r2SCAN-D4//ωB97X-D3(BJ) gives the gas-phase dissociative ionization e⁻ + Sb(tBu)Cl2 → SbCl2⁺ + tBu + 2 e⁻ (remark: not checked against measurements) a 0 K thermochemical limit for the reaction of 10.29 eV.
r2SCAN-D4//ωB97X-D3(BJ) predicts that the gas-phase dissociative electron attachment e⁻ + Si(GeH3)(NMe2)3 → Si(NMe2)3 + GeH3⁻ (remark: not checked against measurements) has a 0 K thermochemical limit for the reaction of 1.39 eV.
B2GP-PLYP-D3(BJ)//ωB97X-D3(BJ) gives the dissociative (e,2e) ionization of gas-phase Mn(CF3)(CO)5 to CO⁺ and neutral Mn(CF3)(CO)4 (remark: not checked against measurements) a 0 K thermochemical limit for the reaction of 15.82 eV.
PBE0-D3(BJ)//ωB97X-D3(BJ) gives Sc(OAc)2⁻ formation through loss of neutral OAc in DEA to gaseous Sc(OAc)3 (remark: not checked against measurements) a 0 K thermochemical limit for the reaction of 5.52 eV.
CCSD(T)//ωB97X-D3(BJ) predicts that the gas-phase dissociative ionization e⁻ + ZrCpF2 → ZrCpF⁺ + F + 2 e⁻ (remark: not checked against measurements) has a 0 K thermochemical limit for the reaction of 12.88 eV.
r2SCAN-D4//ωB97X-D3(BJ) gives the gas-phase dissociative ionization e⁻ + LaCl3(PMe3) → LaCl3⁺ + PMe3 + 2 e⁻ (remark: not checked against measurements) a 0 K thermochemical limit for the reaction of 11.13 eV.
PBE0-D3(BJ)//ωB97X-D3(BJ) gives the gas-phase dissociative ionization e⁻ + Ti(NH2)2(NMe2) → Ti(NH2)2 + NMe2⁺ (rearranged) + 2 e⁻ (remark: not checked against measurements) a 0 K thermochemical limit for the reaction of 9.38 eV.
CCSD(T)//ωB97X-D3(BJ) predicts that electron-impact ionization of Mo(allyl)(CO)2 in the gas phase with cleavage to Mo(CO)2⁺ + neutral allyl, leaving 2 free electrons (remark: not checked against measurements; a large triples correction; a ground state's spin is unsure) has a 0 K thermochemical limit for the reaction of 9.89 eV.
B2GP-PLYP-D3(BJ)//ωB97X-D3(BJ) gives the gas-phase dissociative ionization e⁻ + LaH(tBu)2 → La(tBu)2 + H⁺ + 2 e⁻ (remark: not checked against measurements) a 0 K thermochemical limit for the reaction of 16.38 eV.
B2GP-PLYP-D3(BJ)//ωB97X-D3(BJ) predicts that the gas-phase dissociative ionization e⁻ + Ni(dmae)2 → Ni(dmae) + dmae⁺ (rearranged) + 2 e⁻ (dmae: 2-dimethylaminoethoxo) (remark: not checked against measurements; spin-contaminated; an electronic state is unsure) has a 0 K thermochemical limit for the reaction of 9.88 eV.
CCSD(T)//ωB97X-D3(BJ) predicts that the gas-phase dissociative ionization e⁻ + SiCl2(NHtBu) → SiCl2 + NHtBu⁺ (rearranged) + 2 e⁻ (remark: not checked against measurements) has a 0 K thermochemical limit for the reaction of 7.59 eV.
CCSD(T)//ωB97X-D3(BJ) gives the gas-phase ion-pair formation e⁻ + CoCp(N2) → Co(N2)⁺ + Cp⁻ + e⁻ (remark: not checked against measurements; some of this molecule's thresholds have a large triples correction) a 0 K thermochemical limit for the reaction of 9.00 eV.